[DFT-LDA] Co2NiAl5 [I4mm, no. 107], -1.2% [100] uniaxial strain: theoretical band gap = 0.00 eV
[PET-OMat-S (machine-learned potential)] Ir2VAl [Fm-3m, no. 225] (remark: without LO-TO splitting): top optical phonon = 302 cm-1
[MACE-MPA-0 (machine-learned potential)] Ti3V2Co3 [Immm]: energy of formation = -0.29 eV/atom
[BEEF-vdW] Pb3O4 [Pbam]: theoretical smallest direct gap = 1.699 eV
[SOGGA] CaSn2Se3 [Immm]: volume = 26.0 Å³/atom
[HSE06+D3] In4Te2SeS [R3m, no. 160], (0001) biaxial strain, ε = +1.5%: theoretical smallest direct gap = 0.755 eV, energy relative to the unstrained cell = 3.379 meV/atom, mean in-plane stress, positive in tension = 1.033 GPa
[mBJ] La2YAu3O6 [C2/m, no. 12]: theoretical smallest direct gap = 3.419 eV
[rVV10] TaHf2Se6 [C2/m, no. 12]: volume = 25.2 Å³/atom
[DFT-LDA] Ta2NbGa2 [P4/mbm, no. 127]: density of states within about 0.2 eV of the Fermi level = 0.353 states/eV per atom
[DFT-LDA] V2CrCu [P4/mmm, no. 123]: volume = 11.8 Å³/atom
[DFT-LDA] CuAl [R-3m, no. 166]: density of states within about 0.2 eV of the Fermi level = 0.322 states/eV per atom, mean Fermi velocity = 9.369 10⁵ m/s
[DFT (PBEsol)] Zr4ZnC2Bi [P-6m2, no. 187]: volume = 17.3 Å³/atom